Q: What does r²SCAN give for InCdLiTe<sub>2</sub>Se [P1, No. 1] (P1 order with 50% unlike pairs)?
A: The energy of formation is -0.77 eV/atom.

Task: estimate the r²SCAN result for LaAg4Al3 [R-3m].
Answer: energy of formation -0.19 eV/atom

Q: What does GGA-PBEsol give for strontium rhenium cadmium oxide (Sr<sub>2</sub>ReCdO<sub>6</sub>) [Fm-3m, No. 225]?
A: The energy of formation is -2.09 eV/atom.

Q: What does HSE give for RbCsH<sub>2</sub>Cl<sub>4</sub> [I422, No. 97]?
A: The energy of formation is -1.33 eV/atom.

Task: estimate the r²SCAN result for the V-Ru-Ga compound VRuGa [P6<sub>3</sub>/mmc, No. 194].
Answer: energy of formation -0.32 eV/atom

Q: What does DFT-LDA give for VMoSeTe<sub>3</sub> [P3m1, No. 156] (remark: doubtful: it includes the strain energy of another functional's geometry)?
A: The energy of formation is -0.33 eV/atom.

Q: What does DFT-LDA give for cesium cadmium silicide (Cs<sub>2</sub>CdSi) [Cmcm, No. 63] (remark: doubtful: it includes the strain energy of another functional's geometry)?
A: The energy of formation is -0.06 eV/atom.

Q: What does GGA-PBEsol give for SSeSn4Te6Zn4 [No. 2]?
A: The energy of formation is -0.25 eV/atom.

Task: estimate the SCAN result for the W-Rh-Co-Cu compound WRhCoCu [F-43m, No. 216] (remark: doubtful: it includes the strain energy of another functional's geometry).
Answer: energy of formation 0.03 eV/atom

Q: What does r2SCAN+D3(BJ) give for C<sub>2</sub>ClNO [P-1, No. 2]?
A: The energy of formation is -0.10 eV/atom.

Task: estimate the r²SCAN result for the Ca-Ni-Ag-Sn compound Ca<sub>2</sub>Ni<sub>4</sub>AgSn<sub>3</sub> [P-4m2, No. 115].
Answer: energy of formation -0.30 eV/atom

Q: What does GGA-PBEsol give for Sn<sub>4</sub>P<sub>5</sub>N<sub>3</sub> [R3, No. 146]?
A: The energy of formation is 0.12 eV/atom.